low-density a-InGaZnO4 (ρ = 5.53 g/cm³), Zn atom (bonded to 4 O at 1.88 to 2.03 Å), sample 2, generated by quenching, no defect introduced by r²SCAN with semicore states (remark: such values missed their lab check; a learned potential made the glass) -> nuclear quadrupole coupling constant C_Q of ⁶⁷Zn -24.8 MHz
aqueous conversion of [Cr(H2O)6]²⁺ (octahedral, quintet) to [Cr(H2O)4]²⁺ (square planar, quintet), reaction balanced with liquid water by ωB97M-V/SMD//B3LYP-D4 with no outer waters (remark: not checked against measurements) -> standard-state Gibbs free energy change (25 °C) 20.8 kJ/mol
P substituting for Al at the coincidence interface of Al-terminated θ-CuAl2(001) with two sheets of graphene, one solute atom per 1.08 nm², matched at 3:20 surface cells, rotated by 15°, graphene strained by 3.5% and -0.4% by rev-vdW-DF2 (remark: the same calculation in r2SCAN missed its lab check; an idealized interface, with no sites tried inside the graphene) -> change in Griffith work of interfacial separation per solute atom (Rice-Wang, negative if embrittling), solute on the CuAl2 fracture surface -0.01 eV
gas-phase reaction Hf(CH3O)(MeCp)2(CH3) + HOSiH2OSiH2OH → Hf(OSiH2OSiH2OH)(MeCp)2(CH3) + CH3OH, second reactant: a molecular model of a pair of neighbouring silanols; surface modeled: silica by PW6B95-D3(BJ)//ωB97X-D3(BJ) (remark: not checked against measurements) -> ΔH of reaction at 298 K -42.1 kJ/mol
CH3NH2* → CH2NH2* + H* on the Al-terminated θ-CuAl2(001) surface by RPBE//rev-vdW-DF2 -> barrier height from the adsorbed reactant to the transition state 1.69 eV, transition-state energy relative to the gas-phase reactant 1.05 eV
nickel disilicide, (110) face, fluorite structure, unreconstructed, terrace ending in a whole Si-Ni-Si layer, vicinal to (111), second lowest-energy edge termination in PBEsol at midway chemical potentials, whose least coordinated atom is Ni with 4 neighbours, with 1 fewer Si atom per period than the crystal and its terraces would have by LDA on rescaled PBEsol geometries (remark: not checked against measurements) -> surface energy γ (chemical potentials midway between the pure elements' limits) 2.15 J m⁻²
surface dissociation step TiI4* + * → TiI3* + I* on Si/Ti-terminated Ti5Si3(0001) by harmonic transition-state theory on optB88-vdW//rev-vdW-DF2 (remark: the same calculation in rev-vdW-DF2 missed its lab check on barriers; the program warned about an electronic state; the barrier may be far too high, as the path may not begin at the reactant's lowest pose; it probably has a faster way to split) -> log10 of the reverse rate constant in s⁻¹ at 300 °C, per site at unit coverages -12.8, log10 of the fraction of gas-phase collisions with the surface that lead to reaction at 300 °C 0.0
hydroxylated monoclinic HfO2(-111) surface (2.3 terminal OH/nm², 2.3 bridging OH/nm²), C atom (bonded to 3 H and Al) of intact adsorbed AlMe2(OiPr), θ = 0.76 nm⁻² by PBEsol ΔSCF on r²SCAN+rVV10 geometries (remark: not checked against measurements) -> chemical shift of the carbon 1s binding energy relative to carbon bound to 3 H and Al in dimethylaluminium isopropoxide vapour -1.68 eV
H/Si(110) (1 H on each first-layer Si), reaction Si-H* + aniline → Si-NHPh* + H2, supercell area 1.25 nm², p_gas = 10 Pa by transition-state theory on r²SCAN+rVV10 (remark: this method missed its lab check on sticking probabilities; with estimated vibrations) -> log₁₀ of the net reaction rate per surface site (s⁻¹) at 150 °C, side reactions ignored -20.7, log₁₀ of the net reaction rate per surface site (s⁻¹) at 250 °C, side reactions ignored -16.9, log₁₀ of the net reaction rate per surface site (s⁻¹) at 350 °C, side reactions ignored -14.4, log₁₀ of the net reaction rate per surface site (s⁻¹) at 450 °C, side reactions ignored -12.5
α-cristobalite SiO2(101) with 4.9 single silanols per nm², surface O atom (bonded to H and Si, and to Mg of the adsorbate; level with the adsorbate-free surface's top heavy atom) beside the adsorbed product of the step O-Mg(C5H5)* + NH3 → O-Mg(NH2)* + CpH (earlier: MgCp2 binds at O-H and loses Cp as CpH), coverage 0.61 per nm² by PBEsol ΔSCF on r²SCAN+rVV10 geometries (remark: its lab check passed, but had no case like this; the product may have lower forms) -> O 1s XPS binding energy referred to the vacuum level of the surface before adsorption and calibrated to a single measured peak 539.76 eV, oxygen 1s core-electron binding energy shift (ΔCEBE) from the same level in the substrate 1.82 eV
zinc- and germanium-codoped wurtzite GaN, with 8.33% and 8.33% of cation sites occupied, respectively, no applied stress, one SQS realization with cell contents Ga40Zn4Ge4N48 by r2SCAN (remark: the same calculation in r2SCAN+rVV10 missed its lab check) -> ion-clamped dielectric constant perpendicular to c 5.50, εzz^∞ (z ∥ c) 5.69
a single Co adatom on one layer of pseudomorphic Co on Cu(111) by PBEsol (remark: the added element's arrangement is assumed) -> d_min(adatom–Co) at the lowest-energy adsorption site 2.20 Å, Δz from the clean surface's topmost atom, at the most stable binding site 1.52 Å, Bader charge at the lowest-energy site 0.08 e, abs(ms) of the adatom from Hirshfeld partitioning, lowest-energy adsorption site 2.12 Bohr magnetons, energy in the hcp hollow less that in the fcc hollow -0.073 eV